Computed values

With r²SCAN, we obtain for the (11-2) surface of SrHfV2O8 (space group C2/m) (ending in O over O) a filled surface states above valence top of 0.59 eV and a tensile surface stress averaged over directions of 0.9 N/m.
With r²SCAN, we obtain for a (01-12)-oriented ScInB2O6 surface (space group R-3) (terminated by half a plane of O, with half a plane of B2O2, half a plane of O and ScIn beneath) a filled surface states above valence top of 0.24 eV, an empty surface states below conduction bottom of 0.84 eV and a tensile surface stress averaged over directions of 1.1 N/m.
With r²SCAN+U, we obtain for a (021)-oriented MnBa3Sb2O9 surface (space group C2/c) (BaO-terminated, with half a plane of Mn and Ba2O6 beneath) a filled surface states above valence top of 0.25 eV, an empty surface states below conduction bottom of 1.21 eV and a tensile surface stress averaged over directions of 0.7 N/m.
With r²SCAN, we obtain for a (110)-oriented SnO2 surface (space group Pbcn) (O-terminated, with Sn, O and O beneath) a filled surface states above valence top of 0.81 eV and a tensile surface stress averaged over directions of 0.0 N/m.